Computed values

We ran PET-OMat-S (machine-learned potential) on GaAlPSb in P3m1, trigonal and found that its min. optical phonon freq. at Γ (imag. as negative) is 61.93 cm^-1, its mean phonon thermal conductivity κ<sub>ph</sub> at a temperature of 300 K is 20.75 W/(m·K), its lattice contribution to the thermal conductivity normal to the c axis at room temperature is 22.99 W/(m·K), its κ<sub>L</sub>,c(300 K) is 16.27 W/(m·K) and its isotopically pure lattice thermal conductivity κ<sub>pure</sub> at room temperature, averaged over x, y and z is 21.07 W/(m·K).